Bi$_2$SrO$_6$ (P6$_3$/mcm), (10$\bar{1}$1) slab, 8.8 Å slab
functional: HSE
calculated energy gap: 2.46 eV
measured: bulk Bi2SrO6 (PbSb2O6 type, P-31m): band gap = 1.93 eV

BiRaSbO$_6$ (C2)
functional: OFR2
calculated energy gap: 1.78 eV

ordered Hg$_{0.5}$Zn$_{0.5}$Se$_{0.5}$Te$_{0.5}$ (P3m1), (11$\bar{2}$0) slab, 4.3 Å slab
functional: HSE
calculated energy gap: 2.69 eV

AlCu$_2$Ti (P6$_3$/mmc), (10$\bar{1}$0) slab, 10.6 Å slab
functional: GGA-PBEsol
calculated energy gap: 0.00 eV